Simulation summary

According to HSE, the Cr<sub>i</sub>-B<sub>Si</sub> complex in silicon-I (charge +1, spin 2, about Cs symmetry, nucleus: Si with 1 B at 2.19 Å, 3 Si at 2.38 to 2.45 Å and 1 Cr at 2.61 Å, 2.61 Å from the atom with the most spin) (remark: the isotropic part lacks core polarization) has a Fermi-contact hyperfine coupling a for silicon-29 of 2.19 MHz and a silicon-29 dipolar hyperfine coupling constant (A∥ − A<sub>iso</sub>)/2 of -2.00 MHz. According to DD-PBE0 on HSE06 geometries, interstitial N in 3C-SiC [F-43m] (3C polytype, charge 0, spin 1/2, about C2v symmetry, nucleus: Si with 1 N at 1.70 Å and 3 C at 1.85 to 1.90 Å, 2.52 Å from the atom with the most spin, mean of 2 alike) (remark: the isotropic part lacks core polarization) has a Fermi-contact hyperfine coupling a for silicon-29 of -77.1 MHz and a silicon-29 dipolar hyperfine coupling constant (A∥ − A<sub>iso</sub>)/2 of -4.58 MHz. At the DD-PBE0 on HSE06 geometries level, P on Si's site in alpha-quartz SiO2 [P3221] (charge 0, spin 1/2, about C2 symmetry, nucleus: Si with 4 O at 1.61 to 1.62 Å, 3.02 Å from the atom with the most spin, mean of 2 alike) (remark: this charge is never the stable one; the isotropic part lacks core polarization) shows a Fermi-contact hyperfine coupling a for silicon-29 of 4.63 MHz and a silicon-29 dipolar hyperfine coupling constant (A∥ − A<sub>iso</sub>)/2 of -1.04 MHz. At the r²SCAN on HSE06 geometries level, Mn<sub>Si</sub> in β-silicon nitride [No. 176] (charge +1, spin 1, about Cs symmetry, nucleus: Si with 4 N at 1.72 to 1.75 Å, 2.95 Å from the atom with the most spin, mean of 2 alike) (remark: the isotropic part lacks core polarization) shows a Fermi-contact hyperfine coupling a for silicon-29 of -7.78 MHz and a silicon-29 dipolar hyperfine coupling constant (A∥ − A<sub>iso</sub>)/2 of -1.10 MHz.